First-principles data

According to N12-SX, a (100)-oriented surface of MgSeO₄ (magnesium selenate) (space group I4̄) (5.4 Å film) has a theoretical Eg of 5.88 eV.

According to EAM (force field), the fcc gold (112̄0) surface (10.3 Å film) has a specific surface energy of 0.98 J/m^2. In the lab, Au (Fm-3m) shows a mean surface energy of 1.41 J/m² (near melting point).